{"compound": "ZrSn2Se5S", "system": "sheet", "method": "MACE-MPA-0+D3(BJ) (machine-learned potential)", "E_mix (reference: ZrSn2S6 and ZrSn2Se6 sheets of the same type) [meV/atom]": -7.680}